Calculated properties

Crystal & Case & Functional & Remark & Integrated s spin density within the atom's PAW sphere [electrons] & p-projected spin density integrated over the atomic PAW sphere [electrons] & nd↑ − nd↓ in the atom's PAW sphere [electrons] \\
\hline
amorphous InGaZnO4 with a low mass density of 4.75 g cm⁻³ & Zn atom (neighbours O at 1.90, 1.93 and 1.94 Å; H at 1.76 Å; nearest metal Zn at 2.92 Å; 1.76 Å from the defect) at interstitial H (charge 0; as H on metal; nearest metals Zn at 1.8 Å, Zn at 1.8 Å, In at 2.7 Å, Ga at 2.9 Å and In at 3.1 Å) & HSE06 on r²SCAN geometries & a learned potential made the glass; the structure isn't a minimum in HSE06; this form is never the stable one in HSE06 & -0.001 & 0.024 & 0.041 \\